Within B2GP-PLYP-D3(BJ)//ωB97X-D3(BJ), the gas-phase dissociative electron attachment e⁻ + WCl5(SMe) → WCl4(SMe) + Cl⁻ (remark: not checked against measurements) is found to have a thermochemical onset at 0 K of -1.42 eV.
Within PBE0-D3(BJ)//ωB97X-D3(BJ), the gas-phase dissociative electron attachment e⁻ + Ta(tBu)F4 → Ta(tBu)F3 + F⁻ (remark: not checked against measurements) is found to have a thermochemical onset at 0 K of 2.73 eV.
Within PBE0-D3(BJ)//ωB97X-D3(BJ), the gas-phase dissociative ionization e⁻ + GeMeBr → GeBr⁺ + CH3 + 2 e⁻ (remark: not checked against measurements) is found to have a thermochemical onset at 0 K of 9.97 eV.
Within ωB97M-V//ωB97X-D3(BJ), the gas-phase dissociative electron attachment e⁻ + InMe2(NHtBu) → InMe2⁻ + NHtBu (remark: not checked against measurements) is found to have a thermochemical onset at 0 K of 1.80 eV.
the electron-induced ion-pair dissociation of gaseous RuCl(CO)4 into CO⁺ and RuCl(CO)3⁻ was studied in r2SCAN-D4//ωB97X-D3(BJ) (remark: not checked against measurements), where its thermochemical onset at 0 K equals 12.13 eV.
the gas-phase dissociative ionization e⁻ + BH2(NMe3) → BH2⁺ + NMe3 + 2 e⁻ was studied in CCSD(T)//ωB97X-D3(BJ) (remark: not checked against measurements), where its thermochemical onset at 0 K equals 9.93 eV.
Within r2SCAN-D4//ωB97X-D3(BJ), the gas-phase dissociative electron attachment e⁻ + Mo(O)Et → MoEt + O⁻ (remark: not checked against measurements) is found to have a thermochemical onset at 0 K of 4.67 eV.
Within B2GP-PLYP-D3(BJ)//ωB97X-D3(BJ), formation of the ion–neutral complex GeH2⁺ from GeH3 by electron impact in the gas phase (other products: H + 2e⁻) (remark: not checked against measurements) is found to have a thermochemical onset at 0 K of 11.15 eV.
Within PBE0-D3(BJ)//ωB97X-D3(BJ), the gas-phase dissociative ionization e⁻ + APTES → Si(OEt)3⁺ + NH2CH2CH2CH2 + 2 e⁻ (parent molecule: (3-aminopropyl)triethoxysilane) (remark: not checked against measurements) is found to have a thermochemical onset at 0 K of 9.74 eV.
the gas-phase EI fragmentation GaH2I + e⁻ → [GaHI]⁺ + H + 2e⁻ was studied in PBE0-D3(BJ)//ωB97X-D3(BJ) (remark: not checked against measurements), where its thermochemical onset at 0 K equals 10.32 eV.
the gas-phase dissociative electron attachment e⁻ + GaH2F → GaHF⁻ + H was studied in CCSD(T)//ωB97X-D3(BJ) (remark: not checked against measurements), where its thermochemical onset at 0 K equals 1.65 eV.
the gas-phase dissociative ionization e⁻ + TeH(OEt) → Te(OEt) + H⁺ + 2 e⁻ was studied in r2SCAN-D4//ωB97X-D3(BJ) (remark: not checked against measurements), where its thermochemical onset at 0 K equals 16.17 eV.
Within B2GP-PLYP-D3(BJ)//ωB97X-D3(BJ), the gas-phase dissociative ionization e⁻ + NEt2 → CH3CHNCH2CH3 + H⁺ + 2 e⁻ (parent molecule: diethylaminyl radical) (remark: not checked against measurements) is found to have a thermochemical onset at 0 K of 14.77 eV.
Within CCSD(T)//ωB97X-D3(BJ), electron-impact dissociative attachment of MoO(NH2) gas forming Mo(NH2) and O⁻ (remark: not checked against measurements; some of this molecule's thresholds have a large triples correction; a structure keeps a stray imaginary mode) is found to have a thermochemical onset at 0 K of 5.29 eV.
Within ωB97M-V//ωB97X-D3(BJ), the dissociative (e,2e) reaction of gas-phase GeH3Br leading to neutral GeH3 and the Br⁺ ion (remark: not checked against measurements) is found to have a thermochemical onset at 0 K of 15.13 eV.
Within PBE0-D3(BJ)//ωB97X-D3(BJ), the gas-phase dissociative ionization e⁻ + Ir(MeCp)(C2H4) → Ir(MeCp) + C2H4⁺ + 2 e⁻ (remark: not checked against measurements) is found to have a thermochemical onset at 0 K of 13.33 eV.
the gas-phase dissociative electron attachment e⁻ + BCl3(AsH3) → BCl2(AsH3) + Cl⁻ was studied in r2SCAN-D4//ωB97X-D3(BJ) (remark: not checked against measurements), where its thermochemical onset at 0 K equals 0.85 eV.
Within r2SCAN-D4//ωB97X-D3(BJ), the gas-phase ion-pair formation e⁻ + GaHEt → GaH⁻ + C2H5⁺ + e⁻ (remark: not checked against measurements) is found to have a thermochemical onset at 0 K of 9.27 eV.
the dissociative (e,2e) reaction of gas-phase HCOOH leading to neutral O2CH and the H⁺ ion (parent molecule: formic acid) was studied in ωB97M-V//ωB97X-D3(BJ), where its thermochemical onset at 0 K equals 18.21 eV.
Within PBE0-D3(BJ)//ωB97X-D3(BJ), the gas-phase ion-pair formation e⁻ + TiCpF → TiF⁺ + Cp⁻ + e⁻ (remark: not checked against measurements) is found to have a thermochemical onset at 0 K of 9.60 eV.
Within ωB97M-V//ωB97X-D3(BJ), electron-impact dissociative attachment of SiH2I gas forming SiHI and H⁻ (remark: not checked against measurements) is found to have a thermochemical onset at 0 K of 1.63 eV.
Within CCSD(T)//ωB97X-D3(BJ), the reaction MoF3(NH2)(g) + e⁻ → MoF3⁺(g) + NH2(g) + 2e⁻ (remark: not checked against measurements) is found to have a thermochemical onset at 0 K of 12.43 eV.
the gas-phase dissociative electron attachment e⁻ + WCp2 → WCp + Cp⁻ was studied in r2SCAN-D4//ωB97X-D3(BJ) (remark: not checked against measurements; a ground state's spin is unsure; a structure keeps a stray imaginary mode), where its thermochemical onset at 0 K equals 4.01 eV.
electron-impact dissociative attachment of PbBr3 gas forming PbBr2 and Br⁻ was studied in CCSD(T)//ωB97X-D3(BJ) (remark: not checked against measurements), where its thermochemical onset at 0 K equals -2.52 eV.
Within ωB97M-V//ωB97X-D3(BJ), the dissociative (e,2e) reaction of gas-phase Sb(CF3)Cl2 leading to neutral Sb(CF3)Cl and the Cl⁺ ion (remark: not checked against measurements) is found to have a thermochemical onset at 0 K of 16.32 eV.
Within B2GP-PLYP-D3(BJ)//ωB97X-D3(BJ), the dissociative (e,2e) reaction of gas-phase TaCl4I leading to neutral TaCl4 and the I⁺ ion (remark: not checked against measurements; includes a large, rough spin-orbit shift) is found to have a thermochemical onset at 0 K of 12.67 eV.
Within ωB97M-V//ωB97X-D3(BJ), the dipolar dissociation (DD) channel e⁻ + MoCl5(OH) → [OH]⁻ + [MoCl5]⁺ + e⁻ (gas phase) (remark: not checked against measurements) is found to have a thermochemical onset at 0 K of 9.46 eV.
Within r2SCAN-D4//ωB97X-D3(BJ), electron-impact dissociative attachment of SiClBr2 gas forming SiBr2 and Cl⁻ (remark: not checked against measurements) is found to have a thermochemical onset at 0 K of -0.43 eV.
Within PBE0-D3(BJ)//ωB97X-D3(BJ), the gas-phase dissociative electron attachment e⁻ + Cr(acac) → Cr⁻ + acac (acac: acetylacetonato) (remark: not checked against measurements) is found to have a thermochemical onset at 0 K of 2.99 eV.
Within PBE0-D3(BJ)//ωB97X-D3(BJ), the gas-phase dissociative electron attachment e⁻ + GeMe(NH2) → GeMe⁻ + NH2 (remark: not checked against measurements) is found to have a thermochemical onset at 0 K of 2.84 eV.
Within B2GP-PLYP-D3(BJ)//ωB97X-D3(BJ), the gas-phase dissociative electron attachment e⁻ + SiMe2(OiPr) → SiMe(OiPr) + CH3⁻ (remark: not checked against measurements) is found to have a thermochemical onset at 0 K of 2.22 eV.
Within PBE0-D3(BJ)//ωB97X-D3(BJ), electron attachment to an isolated As(SiH3)3 molecule with dissociation into neutral As(SiH3)2 and the SiH3⁻ anion (remark: not checked against measurements) is found to have a thermochemical onset at 0 K of 1.53 eV.